Within r2SCAN, GdBeB (P-6m2) is found to have a formation energy of -0.2 eV/atom.

titanyl chloride (Imm2) was studied in r2SCAN+rVV10, where its computed band gap equals 2.2 eV.

Within HSE06, FeCrF6 (R-3) is found to have a formation energy of -2.9 eV/atom.

Within r2SCAN, MoFeNi6 (P-6m2) is found to have a density of 9.30 g/cm³, an energy above competing phases of 75 meV/atom, a cohesive energy of 4.79 eV/atom and a states at Fermi level of 0.69 per eV per atom.